DFT results

At the r²SCAN level, La6N4SO (C2/m) shows a mean bond length between the O site and its 6 nearest neighbours of 2.758 Å.